Calculations on the strontium magnesium lead sulfide Sr₂MgPbS₄ in P2/m, monoclinic with LDA yield a volume of 23.8 Å^3/atom.
Calculations on ScTaP2 in R-3m with optB88-vdW yield a volume of 17.2 Å^3/atom.
With PBEsol, we obtain for the cesium gallium selenide CsGaSe₂ in C2/c, monoclinic (at 0.5 GPa) a static relative permittivity of 8.8.
With r²SCAN, we obtain for Rb2PdBr4 in I4/mmm a wavenumber of the lowest-lying optical phonon at the Brillouin zone centre (negative if imaginary) of 31.57 cm^-1, a mean high-frequency relative permittivity of 2.872 and a polarization-averaged long-wavelength refractive index of 1.695.
With HSEsol+SOC, we obtain for Al₄Ga₂N₅P in P3m1, trigonal a density of states N(E) averaged over approximately EF ± 0.4 eV of 0.033 states/eV per atom.
With r²SCAN, we obtain for Zr₂Cu₄Se₃S₃ in Cm, monoclinic a volume of 20.2 Å^3/atom.
Calculations on the calcium gold germanide CaAuGe in P6₃/mmc, hexagonal with HISS+SOC yield a density of states N(E) averaged over approximately EF ± 0.2 eV of 0.533 states/eV per atom.
With PBEsol, we obtain for the magnesium tungsten sulfide MgWS₄ in P2/c, monoclinic a bulk modulus B0 of 67 GPa.
With HSE06, we obtain for Ga₆As₅Sb in Pmm2, orthorhombic a theoretical energy gap of 0.97 eV.
With TPSS, we obtain for the Re-Co-Zn compound Re₂CoZn in P4mm, tetragonal a magnetic moment of 0.27 Bohr magnetons per atom.
With PBEsol, we obtain for the strontium bismuth sulfide Sr₂Bi₂S₅ in C2/m, monoclinic a mh* (harmonic average over directions) of 0.305 mₑ, a Voigt–Reuss–Hill shear modulus of 18.60 GPa, a VRH-averaged elastic modulus E of 50.04 GPa, a frequency of the highest optical mode at Γ in the computed cell of 270.5 cm^-1, a ν (Hill average) of 0.345 and a polycrystalline longitudinal sound velocity of 3.965 km s⁻¹.
With r2SCAN-L, we obtain for the tantalum manganese chromium sulfide TaMnCrS₆ in Cm, monoclinic a largest atomic spin magnetic moment of 3.032 μ_B.